| crystal | symmetry | system | theory | volume [Å3/atom] |
|---|---|---|---|---|
| Sc₆FeAg₂ | No. 38 | biaxial ε_∥ = +1.6%, (010) plane | MACE-MPA-0 (machine-learned potential) | 21.1 |